{"compound": "ordered HfS0.75Se1.25", "space_group": "Pm", "system": "neutral Hf-site vacancy (VHf) (site 1 of 4), 24-atom cell", "method": "MS0", "remark": "doubtful: the cell, or its vacuum, may be too small for this result", "calculated widest gap near the Fermi level [eV]": 0.721, "calculated gap between filled and empty levels [eV]": 0.177}
{"compound": "ZnCdMg2O4", "space_group": "Pm", "method": "PBEsol+D3(BJ)", "calculated widest gap near the Fermi level [eV]": 1.127, "calculated gap between filled and empty levels [eV]": 1.127}
{"compound": "double perovskite InOsCa2O6", "system": "neutral F interstitial defect (F(i)), 40-atom cell", "method": "B3LYP", "remark": "not the ground state; doubtful", "calculated widest gap near the Fermi level [eV]": 1.090}
{"compound": "CuInAl4O8", "space_group": "F-43m", "system": "neutral In-on-Al antisite, 56-atom cell", "method": "B3PW91", "calculated widest gap near the Fermi level [eV]": 2.032, "calculated gap between filled and empty levels [eV]": 2.032}
{"compound": "molybdenum(VI) tetrachloride oxide", "space_group": "I4", "system": "vanadium dopant on a Mo site, 1 in 4", "method": "rVV10", "calculated widest gap near the Fermi level [eV]": 0.636, "calculated gap between filled and empty levels [eV]": 0.636}
{"compound": "calcium metatantalate", "space_group": "C2/m", "method": "HSE06", "calculated widest gap near the Fermi level [eV]": 5.869, "calculated gap between filled and empty levels [eV]": 5.869, "experimental value": "CaTa2O6 (phase not stated): band gap = 4.0 eV"}
{"compound": "NbSe2ICl", "space_group": "P-1", "system": "S substituting for Cl, 1 in 6", "method": "HSE06+D3(BJ)", "calculated widest gap near the Fermi level [eV]": 1.148, "calculated gap between filled and empty levels [eV]": 1.148, "net spin moment of the cell [μB]": 1, "largest spin moment on one atom [μB]": 0.584}
{"compound": "two-layer pseudowollastonite (CaSiO3)", "space_group": "C2/c", "method": "GW (G₀W₀@HSE06)", "calculated widest gap near the Fermi level [eV]": 7.761, "calculated gap between filled and empty levels [eV]": 7.761}
{"compound": "wurtzite InN", "space_group": "P63mc", "system": "Ag substituting for In, 1 in 18", "method": "HSE06", "remark": "doubtful: the moment doesn't fit the electron count, so bands are partly filled on this k-mesh", "calculated widest gap near the Fermi level [eV]": 0.318, "calculated gap between filled and empty levels [eV]": 0.000, "net spin moment of the cell [μB]": 2.25, "largest spin moment on one atom [μB]": 0.471, "experimental value": "undoped InN (P63mc): band gap = 0.7 eV (300 K, direct)"}
{"compound": "magnesium selenide", "space_group": "Pmmn", "system": "Ca dopant on a Mg site (CaMg) (site 2 of 2), 1 in 24", "method": "HSE06", "calculated widest gap near the Fermi level [eV]": 3.543, "calculated gap between filled and empty levels [eV]": 3.543, "experimental value": "undoped MgSe (zinc blende, F-43m): band gap = 4.05 eV (300 K)"}
{"compound": "FeLiC2O6", "space_group": "R-3", "system": "N dopant on an O site (NO), 1 in 24", "method": "SOGGA", "remark": "not the ground state", "calculated widest gap near the Fermi level [eV]": 0.402, "calculated gap between filled and empty levels [eV]": 0.402}
{"compound": "CuMoO4-III", "space_group": "P-1", "system": "Co substituting for Cu, 1 in 4", "method": "HSE06", "remark": "not the ground state; doubtful", "calculated widest gap near the Fermi level [eV]": 2.135}